Formula	Theory	Remark	Share of the projected density of states at the Fermi level (Co s orbitals) [%]	Share of the projected density of states at the Fermi level (Co p orbitals) [%]	Share of the projected density of states at the Fermi level (Co d orbitals) [%]	Share of the projected density of states at the Fermi level (Ge s orbitals) [%]	Share of the projected density of states at the Fermi level (Ge p orbitals) [%]
monoclinic CoGe	r2SCAN meta-GGA	not checked against measurements	2	2	75	3	18